Calculated properties

pristine (001) facet of C54-type TiSi$_2$, F atom (in C4F3; bonded to C; one of 3 alike) of reacted hexafluorobutadiene (split into C4F3 (on Si and Ti) and 3 × F (on Ti)), adsorption density 0.64 nm⁻² by r2SCAN ΔSCF on r2SCAN+rVV10 geometries (remark: not checked against measurements; the thin slab distorts; the surface is metastable, as it has a lower form; other products may be lower) => core-level F 1s binding-energy shift (relative to F bonded to C in gaseous C4F6, a mean over 6 such atoms, after adding the adsorbate-free surface's work function) -4.51 eV, initial-state part of the F 1s shift (relative to F bonded to C in gaseous C4F6, a mean over 6 such atoms, after adding the adsorbate-free surface's work function) -1.59 eV, final-state (screening) part of the F 1s shift (relative to F bonded to C in gaseous C4F6, a mean over 6 such atoms, after adding the adsorbate-free surface's work function) -2.92 eV
slab of GaN with SiO$_2$-covered polar faces, Si atom (bonded to 4 O at 1.61 to 1.63 Å; 2.9 Å from the defect's centre; 5.3 Å into the amorphous SiO2 from the interface at the N face (000-1) of GaN) at an O vacancy (charge +2; 2.7 Å into the amorphous SiO2 from the interface at the N face (000-1) of GaN) in a stack by HSE06 (remark: one small model of the interface) => intrinsic-atomic-orbital (IAO) charge of Si (ground state) 1.83 e
rock salt Al0.67Sc0.33N with Ca on 8.33% of the cation sites and Si on 8.33% of the cation sites, stress-free, one quasi-random Al24Sc16Si4Ca4N48 cell by r2SCAN+rVV10 => effective coordination number of Si 5.1, mean bond length of Si 1.942 Å, effective coordination number of N 5.2, mean bond length of N 2.088 Å
elimination of one N(CH$_3$)$_2$ ligand from surface-bound Al(N(CH$_3$)$_2$)2(ethylcyclopentadienyl), leaving Al(N(CH$_3$)$_2$)(ethylcyclopentadienyl)* and N(CH$_3$)$_2$* on the Al/Ru-terminated (110) face of RuAl by RPBE//rev-vdW-DF2 (remark: this method puts whole depositions too far uphill; an adsorbate's ring lies on the surface, and has nearly left its metal) => reaction energy (each species adsorbed separately) 0.47 eV
V_Si near the interface of HfO$_2$ over SiO$_2$ on Si(001), Si side of interface 1 (upper Si(001) face adjoining SiO$_2$), depth 1.7 Å, site with 4 Si neighbors by HISS (remark: one site in one model; shallow levels aren't counted; a nearby site is lower; a lower state of another sort isn't counted; the defect moves or rebonds away from this site; includes a wider rearrangement of the stack) => stable charge with the Fermi level at the VBM of Si 2 e, stable charge with the Fermi level at the CBM of Si -1 e
amorphous mixed oxide of indium, gallium and zinc in the atomic proportions 1:3:6, O atom (neighbours Ga at 1.93 Å (which has 4 O), Zn at 1.97 Å (4 O), Zn at 1.99 Å (3 O), In at 2.16 Å (5 O); 2.54 Å from the defect) at an O vacancy (charge +2; the missing O was bonded to 1 Ga and 3 Zn; nearest metals Zn at 2.0 Å, Zn at 2.5 Å, Zn at 2.8 Å, Zn at 2.8 Å and Ga at 3.0 Å) by LAK on r2SCAN geometries (remark: such values missed their lab check; a learned potential made the glass; includes a lasting rearrangement of the glass) => quadrupole coupling C_Q of ¹⁷O 1.75 MHz, field-gradient asymmetry η 0.80
SiHMe3 adsorbed on hydroxylated bixbyite In2O3(111), with 3.4 bridging OH per nm², coverage 0.56 per nm², reacted: split into SiC3H9 (on O) and H (on O), 1 Si-H bond opened by r2SCAN+rVV10 (remark: not checked against measurements; electrons probably enter the slab's conduction band, so it's sensitive to the cell and method; other products may be lower) => reactive adsorption energy from the gas (negative if exothermic) -1.16 eV
tantalum diboride [P6/mmm], V_B–O complex, O coordinated by 1 B by r2SCAN (remark: the real crystal is probably full of vacancies, unlike this ideal one; rough, from a coarse k-mesh) => relaxation volume 6.9 Å³
gaseous Sn(iPr), name: isopropyltin by G0W0@ωB97X-D3(BJ)//ωB97X-D3(BJ) (remark: not checked against measurements) => binding energy of occupied level 1 (counted from the highest, with levels of like energy grouped) 6.6 eV, binding energy of occupied level 2 (counted from the highest, with levels of like energy grouped) 8.2 eV, binding energy of occupied level 3 (counted from the highest, with levels of like energy grouped) 8.5 eV, binding energy of occupied level 4 (counted from the highest, with levels of like energy grouped) 12.2 eV, binding energy of occupied level 5 (counted from the highest, with levels of like energy grouped) 12.2 eV, binding energy of occupied level 6 (counted from the highest, with levels of like energy grouped) 12.6 eV
the aqueous cleavage of the Si-O bond of Si(GeH3)3-OH (a cluster model of SiGe) by HF2⁻, 3 further explicit waters, etchant at 1 mol/L, associative path by ωB97M-V/SMD//B3LYP-D4 (remark: this method missed its lab check) => electronic energy of the reactant complex relative to the separated reactants -44.3 kJ/mol, electronic energy of the first transition state relative to the separated reactants (Si-F forms and 2 H transfers) -8.1 kJ/mol, electronic energy of the intermediate relative to the separated reactants (adduct) -24.7 kJ/mol, electronic energy of the second transition state relative to the separated reactants (Si-O breaks and H transfer) -21.8 kJ/mol, electronic energy of the product complex relative to the separated reactants -65.5 kJ/mol
aluminum nitride, Ga$_\text{Al}$-N$_\text{i}$ pair, spin-1/2 center with charge +2 and roughly C1 symmetry by HSE06 => net spin on all the Al atoms 0.08 electrons, net spin on all the Ga atoms 0.00 electrons, net spin on all the N atoms 0.93 electrons
gas-phase dissociative electron attachment e⁻ + Ru(acac)2(cod) → Ru(acac)(cod)⁻ + acac, acac: acetylacetonato, cod: 1,5-cyclooctadiene by PBE0-D3(BJ)//ωB97X-D3(BJ) (remark: not checked against measurements) => thermochemical threshold energy at 0 K 1.73 eV
Mo-site Nb next to a S-site F in an unsupported 2H-MoS$_2$ monolayer by r2SCAN+rVV10 + spin-orbit coupling (remark: such values missed their lab check) => transition level above valence band (0/-1) 1.80 eV, transition level below conduction band (0/-1) -0.07 eV, transition level relative to the vacuum level (0/-1) -4.32 eV
zircon-type ZrSiO$_4$, point defect Ru$_\text{i}$ by r2SCAN (remark: the spin is unsure; a lower state may be missing) => unpaired electrons (charge +5) 3, unpaired electrons (charge +4) 2, unpaired electrons (charge +3) 1, unpaired electrons (charge +2) 0.0, unpaired electrons (charge +1) 1, unpaired electrons (charge 0) 0.0
Zn$_2$SnO$_4$ (P$_{4122}$):Ga_Zn 6.25%, 1.5×10²¹ cm⁻³, neutral dopant in a periodic supercell, site coordinated by 6 O, undoped r2SCAN lattice parameters, site symmetry 2, without SOC by LAK on r2SCAN geometries (remark: not checked against measurements; another form is close in energy, and other methods may prefer it) => Fermi level above the conduction band edge (undoped host with as many electrons in rigid bands) 1.361 eV, density of states at the Fermi level (undoped host with as many electrons in rigid bands) 2.2e+21 per eV per cm³
amorphous In-Ga-O with In:Ga = 1:5, O atom (of a hydroxyl; neighbours Ga at 1.89 Å (which has 4 O), Ga at 1.90 Å (4 O); H at 1.018 Å; 1.02 Å from the defect) at interstitial H (charge +1; as a hydroxyl; nearest metals Ga at 2.3 Å, Ga at 2.5 Å, Ga at 2.6 Å, Ga at 3.0 Å and Ga at 3.2 Å), broadened by 1 eV, energy scale aligned to the experimental peak of ZnO by r2SCAN with half a core hole (remark: such values missed their lab check; a learned potential made the glass) => onset of the O K-edge absorption (where the cross-section reaches 0.25 Mb) 534.49 eV, centroid of the O K-edge absorption (over 528 to 548 eV) 540.66 eV, peak energy of the O K-edge absorption (the only peak) 540.9 eV
(001) surface of monoclinic HfO$_2$, bare and reconstructed, one impact of a neutral 25 eV Ar atom, normal impact, aimed 0.1 Å from the top Hf atom, perpendicular distances of the path 1.72 Å to O level with the top and 0.10 Å to Hf 0.9 Å below the top, slab temperature 0 K by r2SCAN molecular dynamics (remark: one trajectory, not a mean) => kinetic energy of the atoms that stay (at the run's end, after 297 fs) 5.67 eV, gain in potential energy (at the run's end, after 297 fs) 5.73 eV, energy carried off by the damping that stands for the surrounding solid (at the run's end, after 297 fs) 1.89 eV
GaN(10$\bar{1}$0) surface without adsorbates, reaction Ga(CH3)3(g) → Ga(CH3)2* + CH3* (dissociative adsorption; Ga(CH3)2 goes to the N atom and CH3 to the Sc atom) at two bonded surface atoms (bare Sc and bare N), slab model with a 1.32 nm² lateral cell by rev-vdW-DF2//r2SCAN+rVV10 (remark: not checked against measurements) => adsorption energy before reaction (negative if bound) -1.97 eV
cubic Y2O3 [Ia-3], Ge on Y's site, on the Y site with 6 O neighbours at a mean 2.28 Å, net spin 0 μB at charge +1 and 1 μB at charge 0 by HSE06 (remark: one charge is never the lowest (negative U); such energies were too low in their lab check) => vertical photoionization energy (electron release from charge 0) 3.87 eV
the reaction HCHO* → CH2* + O* on Ru(0001) precovered with 1.9 chd per nm², 1.59 nm² cell, chd: 1,3-cyclohexadiene by optB88-vdW//rev-vdW-DF2 (remark: not checked against measurements) => reaction energy (each species adsorbed separately) -0.95 eV
a-Al$_2$O$_3$-coated a-InGaZnO$_4$, In atom (bonded to 1 N at 2.12 Å and 5 O at 2.17 to 2.45 Å; bonded to the added N; 1.0 Å into the amorphous InGaZnO4 from the interface) at an O vacancy with added N (charge -1; 0.1 Å into the amorphous InGaZnO4 from the interface) in a stack by PBEsol ΔSCF on HSE06 geometries (remark: atoms' shifts narrowly missed their lab check; one small model of the interface; includes a wider rearrangement of the stack) => core-level In 3d binding-energy shift (relative to the same atom without the defect) -0.45 eV, initial-state part of the In 3d shift (relative to the same atom without the defect) -0.34 eV, final-state (screening) part of the In 3d shift (relative to the same atom without the defect) -0.11 eV
pristine (111) facet of Ir, ordered monolayer of the carboxylic acid C13H26O2 (R-COOH → RCOO* + ½ H2, R = dodecyl), 1-molecule cell, 5.24 molecules/nm² by BEEF-vdW on rev-vdW-DF2 geometries (remark: not checked against measurements; a thicker slab probably binds a little more strongly) => reaction energy per molecule (from the uncoated surface and the gas, negative if favourable) -1.31 eV
Ge(100)-(2×1), with one SH and one H on each dimer, and every SH on the same side of the row, band of the torsion of SH bonded to Ge (one mode per cell) at the reacting site before the step S-H* + HfCl4 → S-HfCl3* + HCl, 1.3 nm² cell by rev-vdW-DF2 => harmonic wavenumber 308 cm-1
the reaction Al(N(CH3)2)3* + CuI* → Al(N(CH3)2)3I* + Cu* on Al/Cu-terminated θ-CuAl2(101) by optB88-vdW//rev-vdW-DF2 (remark: this method puts whole depositions too far uphill) => reaction energy (each species adsorbed separately) 0.25 eV
unpassivated Si(111)-2×2 surface with silicon adatoms, reaction GeH3Cl(g) → GeH3* + Cl* (dissociative adsorption; GeH3 goes to the Si rest atom and Cl to the Si adatom) at an adatom and the nearest rest atom (bare Si and bare Si), slab model with a 1.54 nm² lateral cell by rev-vdW-DF2//r2SCAN+rVV10 (remark: not checked against measurements) => adsorption energy before reaction (negative if bound) -0.34 eV, reaction energy (from the separated reactants to the product) -2.29 eV
beta-silicon nitride [P6$_3$/m], point defect Hg$_\text{Si}$, charge +1, spin 3/2, about C1 symmetry, nucleus: N with 2 Si at 1.71 Å and 1 Hg at 2.15 Å, 3.19 Å from the atom with the most spin by HSE06 (remark: the ground state is unsure) => isotropic ¹⁴N hyperfine coupling a 6.96 MHz, axial ¹⁴N hyperfine coupling b (A∥ = a + 2b) 10.1 MHz, quadrupole coupling eQVzz/h of ¹⁴N 4.20 MHz, field-gradient asymmetry η 0.52, net spin on the atom (in its Voronoi cell) 0.613 electrons, net s spin on the atom (in its PAW sphere) 0.015 electrons
gas-phase ligand exchange between Sn(CH$_3$)Cl and Al(CH$_3$)$_3$ to form Sn(CH$_3$)$_2$ and Al(CH$_3$)$_2$Cl by ωB97X-D3(BJ) => Sn-Cl distance (reacting bond in the first reactant) 2.37 Å, Sn-Cl Mayer bond order (reacting bond in the first reactant) 0.95, Hirshfeld charge on the Sn in the first reactant 0.42 e, Al-C distance (reacting bond in the second reactant) 1.96 Å, Al-C Mayer bond order (reacting bond in the second reactant) 1.05, Hirshfeld charge on the Al in the second reactant 0.59 e
the aqueous equilibrium [HfF3(H2O)5]⁺ + F⁻ ⇌ [HfF4(H2O)4] + H2O by DLPNO-CCSD(T)/CBS//B3LYP-D4 plus ωB97M-V/SMD solvation with no outer waters (remark: the same calculation in ωB97M-V/SMD missed its lab check; the method's mean absolute error on like measurements is 9.5 log units; a structure keeps a stray imaginary mode) => log10 of the binding constant at 25 °C 21.2
substitutional Pd–V_Ni pair diffusion along the Σ3 (112)[1$\bar{1}$0] symmetric tilt grain boundary in CsCl-type NiAl by r2SCAN (remark: not checked against measurements; a lower path may exist) => migration barrier (along [1-10]) 2.54 eV
4H-silicon carbide [P6$_3$mc], Cl$_\text{C}$-P$_\text{Si}$ pair, 4H polytype, charge -1, spin 1/2, on the hexagonal site of C and the quasi-cubic site of Si, about C1 symmetry, nucleus: P with 3 C at 1.80 to 1.81 Å and 3 Si at 2.47 to 2.48 Å, part of the defect, 4.19 Å from the atom with the most spin by r2SCAN on HSE06 geometries => net spin on the atom (in its Voronoi cell) 0.004 electrons
amorphous In-Zn-O with In:Zn = 1:5, O atom (bonded to 1 In and 3 Zn; 3.78 Å from the defect) at interstitial H (charge +1; as a hydroxyl; nearest metals Zn at 2.3 Å, Zn at 2.4 Å, Zn at 2.5 Å, Zn at 2.6 Å and Zn at 3.1 Å) by LAK on r2SCAN geometries (remark: such values missed their lab check; a learned potential made the glass) => quadrupole coupling C_Q of ¹⁷O 1.55 MHz
a-InGaZnO$_4$ (6.9 OH/nm²), band of the rock of CH3 bonded to C (the 2nd highest in wavenumber of 3 such; one mode per cell) at the reacting site after the step O-AlMe(OiPr)* + H2O → O-Al(OH)(OiPr)* + CH4 (earlier: AlMe2(OiPr) monomer binds at O-H and loses Me as CH4), computational cell 1.2 nm² in area by r2SCAN+rVV10 (remark: such values missed their lab check in r2SCAN+rVV10; one small patch, and a learned potential made the glass; the product may have lower forms) => harmonic wavenumber 1129 cm-1